| compound | symmetry | case | theory | result |
|---|---|---|---|---|
| MgTa2O6 | C2/m | - | SevenNet-l3i5 (machine-learned potential) | minimum optical phonon frequency ω_min at the Γ point (imaginary modes negative) -83.34 cm^-1 |
| tetragonal YScCu2O2Te2 | P4mm | in the unit cell of YScCu2O2Se2 | DFT-r2SCAN | minimum optical phonon frequency ω_min at the Γ point (imaginary modes negative) 76.81 cm^-1; one-third of the trace of the high-frequency dielectric tensor 9.334; long-wavelength index of refraction (isotropic average) 3.055 |